{"compound": "ZrPdSn", "space_group": "F-43m", "method": "GGA-PBEsol", "bulk modulus [GPa]": 133}